Simulation summary

Task: estimate the r²SCAN+rVV10 result for 1T-zirconium ditelluride.
Answer: directionally averaged linear thermal expansion coefficient α_L at 100 K 13.4 10⁻⁶/K, directionally averaged linear thermal expansion coefficient α_L at 200 K 15.4 10⁻⁶/K, directionally averaged linear thermal expansion coefficient α_L at 300 K 15.7 10⁻⁶/K, directionally averaged linear thermal expansion coefficient α_L at 400 K 15.8 10⁻⁶/K, directionally averaged linear thermal expansion coefficient α_L at 500 K 15.8 10⁻⁶/K and directionally averaged linear thermal expansion coefficient α_L at 700 K 15.6 10⁻⁶/K

Task: estimate the r²SCAN result for tetragonal PdY2BaO5 [P4/mbm, no. 127].
Answer: directionally averaged linear thermal expansion coefficient α_L at 100 K 7.1 10⁻⁶/K, directionally averaged linear thermal expansion coefficient α_L at 200 K 10.6 10⁻⁶/K, directionally averaged linear thermal expansion coefficient α_L at 300 K 11.9 10⁻⁶/K, directionally averaged linear thermal expansion coefficient α_L at 400 K 12.6 10⁻⁶/K, directionally averaged linear thermal expansion coefficient α_L at 500 K 12.9 10⁻⁶/K and directionally averaged linear thermal expansion coefficient α_L at 700 K 13.3 10⁻⁶/K

Task: estimate the r²SCAN result for MgZn3O4 [Pmn21].
Answer: directionally averaged linear thermal expansion coefficient α_L at 200 K 2.5 10⁻⁶/K, directionally averaged linear thermal expansion coefficient α_L at 300 K 4.4 10⁻⁶/K, directionally averaged linear thermal expansion coefficient α_L at 400 K 5.3 10⁻⁶/K, directionally averaged linear thermal expansion coefficient α_L at 500 K 5.8 10⁻⁶/K, directionally averaged linear thermal expansion coefficient α_L at 700 K 6.3 10⁻⁶/K and directionally averaged linear thermal expansion coefficient α_L at 1000 K 6.6 10⁻⁶/K

Task: estimate the r²SCAN+rVV10 result for β-GaSe [P63/mmc].
Answer: directionally averaged linear thermal expansion coefficient α_L at 1000 K 10.2 10⁻⁶/K and directionally averaged linear thermal expansion coefficient α_L at 1300 K 10.2 10⁻⁶/K

Q: What does r²SCAN give for α-tin [Fd-3m, no. 227]?
A: The directionally averaged linear thermal expansion coefficient α_L at 1000 K is 6.8 10⁻⁶/K and the directionally averaged linear thermal expansion coefficient α_L at 1300 K is 6.9 10⁻⁶/K.

Task: estimate the r²SCAN result for α-aluminum fluoride [R-3c, no. 167].
Answer: directionally averaged linear thermal expansion coefficient α_L at 100 K 8.6 10⁻⁶/K, directionally averaged linear thermal expansion coefficient α_L at 200 K 15.6 10⁻⁶/K, directionally averaged linear thermal expansion coefficient α_L at 300 K 18.8 10⁻⁶/K, directionally averaged linear thermal expansion coefficient α_L at 400 K 20.0 10⁻⁶/K, directionally averaged linear thermal expansion coefficient α_L at 500 K 21.0 10⁻⁶/K and directionally averaged linear thermal expansion coefficient α_L at 700 K 22.0 10⁻⁶/K

Task: estimate the r²SCAN result for sinoite (disilicon dinitride oxide).
Answer: directionally averaged linear thermal expansion coefficient α_L at 100 K -0.2 10⁻⁶/K, directionally averaged linear thermal expansion coefficient α_L at 200 K 0.3 10⁻⁶/K, directionally averaged linear thermal expansion coefficient α_L at 300 K 1.1 10⁻⁶/K, directionally averaged linear thermal expansion coefficient α_L at 400 K 1.8 10⁻⁶/K, directionally averaged linear thermal expansion coefficient α_L at 500 K 2.3 10⁻⁶/K and directionally averaged linear thermal expansion coefficient α_L at 700 K 2.9 10⁻⁶/K
Measurements on it find a linear thermal expansion coefficient of 4.3 10⁻⁶/K (ceramic, 298 to 1273 K).

Task: estimate the r²SCAN result for orthorhombic Ga6Fe6Sc [Immm, no. 71].
Answer: directionally averaged linear thermal expansion coefficient α_L at 1000 K 14.7 10⁻⁶/K